| Compound | Symmetry | System | Theory | Remark | Net magnetic moment [μB/atom] |
|---|---|---|---|---|---|
| trigonal NaMgCuF<sub>6</sub> | P312, No. 149 | - | TASK | - | 0.22 |
| orthorhombic IrPdO<sub>4</sub> | Cmmm, No. 65 | (001) in-plane biaxial strain of +2.25% | GGA-PBEsol | - | 0.11 |
| FeN2 | Pnnm | on the lattice of RuN2 | r²SCAN | - | 0.81 |
| L12 Ni<sub>3</sub>In | - | uniaxial [001] strain of +1.2% | r²SCAN | - | 0.24 |
| trigonal HfV<sub>2</sub>SSe<sub>5</sub> | P3m1, No. 156 | - | HSE06+D3(BJ) | - | 0.22 |
| IrPt5Ni3 | P31m | - | r²SCAN | - | 0.62 |
| CaCrMnP2 | I-4m2 | -3% biaxial strain in the (100) plane | vdW-DF2 | - | 0.59 |
| ScCo2Ag | P4/mmm | - | r2SCAN+rVV10 | - | 0.49 |
| trigonal Co<sub>5</sub>Pd | P-3m1, No. 164 | at 15 GPa | MVS | - | 1.58 |
| cubic BaSrIrNiO<sub>6</sub> | F-43m, No. 216 | - | TPSS | - | 0.50 |
| tetragonal Ir<sub>2</sub>MnGa | P4/mmm, No. 123 | - | mBEEF | - | 1.06 |
| Ba2LaRuO6 | R-3 | -1% uniaxial strain along [11-20] | r²SCAN | not the ground state | 0.30 |
| barium monoferrite (BaFe<sub>2</sub>S<sub>4</sub>) | - | - | GGA-PBEsol | - | 0.00 |
| cubic Ru<sub>3</sub>NbN<sub>4</sub> | Pm-3m, No. 221 | - | GAM | doubtful | 0.31 |
| CrCo4 | I4/m | - | DFT-LDA | doubtful | 0.70 |
| rhombohedral VMnF<sub>6</sub> | R-3, No. 148 | - | r2SCAN+rVV10 | not the ground state | 0.49 |
| rhombohedral CdMn<sub>2</sub>ZrO<sub>6</sub> | R3, No. 146 | - | DFT-LDA | - | 0.80 |
| tetragonal gadolinium oxybromide (GdOBr) | P4/nmm, No. 129 | - | DD-RSH-CAM | - | 2.33 |
| tetragonal cobalt thiogallate (CoGa<sub>2</sub>S<sub>4</sub>) | I-4, No. 82 | - | HISS | - | 0.43 |
| YbCo2 | Fd-3m | - | r²SCAN | - | 1.00 |
| cubic V<sub>3</sub>In | Pm-3n, No. 223 | - | MS-PBEl | - | 0.46 |
| CoNiCu10 | C2/m | - | r²SCAN | - | 0.16 |
| cubic PtMn | Pm-3m, No. 221 | - | AM05 | not the ground state | 2.22 |
| cubic ZrFe<sub>4</sub>Pd | F-43m, No. 216 | - | GGA-PBEsol | - | 1.33 |